Si(100)-(2×1):H with one H on each dimer atom, etch step (*Si)2(*SiH)SiH + H2O2(g) → (*Si)2SiH(OH) + *SiH(OH) (H2O2 breaking the Si-Si dimer bond), lateral cell area of 1.18 nm²
functional: HSE06-D3(BJ)//r²SCAN+rVV10
remark: not checked against measurements
adsorption energy before reaction (negative if bound): -0.21 eV
reaction energy (from the separated reactants to the product, at the best site found): -5.14 eV

α-cristobalite SiO2(101) surface with a single-silanol density of 4.9 nm⁻², reaction O-SiH2(NHtBu)* + H → O-SiH2* + tBuNH2 (ligand's removal by a hydrogen atom; following O-H* + SiH2(NHtBu)2 → O-SiH2(NHtBu)* + tBuNH2; the grafted Si is bonded to one O of the surface), 1.63 nm² slab cell
functional: rev-vdW-DF2//r²SCAN+rVV10
remark: not checked against measurements
adsorption energy before reaction (negative if bound): -0.07 eV
reaction energy (from the separated reactants to the separated products): 0.36 eV
reaction energy (from the separated reactants to the separated products, at the best site found): 0.28 eV